Computed values

| Crystal | Case | Theory | Remark | Result |
|---|---|---|---|---|
| clean Cu(111) | surface Cu atom (bonded to 9 Cu, and to 2 Si of the adsorbate; 0.1 Å above the adsorbate-free surface's top heavy atom) beside intact adsorbed Si2H6, coverage = 1.14/nm2 | r²SCAN on r²SCAN+rVV10 geometries | partly dissociated, with a bond stretched by over 18%; at best metastable, as a reacted form is lower | Bader charge of Cu (ground state) -0.19 e; Bader charge of Cu (with the core hole, counting its charge) 0.38 e |
| Cu adatom on suspended graphene containing a divacancy (DV) | at the relaxed adatom position | r²SCAN+rVV10 | - | Bader charge of Cu 0.79 e; shortest Cu-C distance 1.89 Å |